| compound | symmetry | theory | atomic volume [Å3/atom] |
|---|---|---|---|
| orthorhombic Pt2GeSi | Pmn21 | DFT (PBEsol) | 15.5 |